Calculated properties

- ordered Hf0.5Ti0.5Te2 [#115]: DFT-r2SCAN (remark: doubtful) DOS within ~0.2 eV of E_F 0.208 states/eV per atom
- D019 Fe3Sn [P63/mmc], spins alternating (0001) planes: AM05 DOS within ~0.2 eV of E_F 0.992 states/eV per atom, highest spin magnetic moment among all atomic sites 2.183 μB; vs measured: Fe3Sn (D0_19, P63/mmc): ordered moment = 2.27 μB (for Fe, 77 K)